First-principles data

## RbLi2BiBr3Cl3 [P1], -1% biaxial strain in the (100) plane
DFT (PBEsol) results
volume: 31.0 Å³/atom

## Zr3S2Se4 [P3m1]
MACE-MPA-0+D3(BJ) (machine-learned potential) results
shear modulus (Hill average): 22.65 GPa
Young's modulus (Hill average): 55.85 GPa
elastic constant C11: 119.7 GPa
elastic constant C12: 20.22 GPa
elastic constant C13: 7.98 GPa
elastic constant C33: 42.77 GPa

## ZnPb2MgTe4 [R3m], on the lattice of MgHg2ZnTe4
r2SCAN meta-GGA results
calculated band gap: 0.58 eV

## Ag2TeI4 [I4/m], -0.8% biaxial strain in the (100) plane
DFT (PBEsol) results
remark: without LO-TO splitting
highest zone-center phonon: 146 cm-1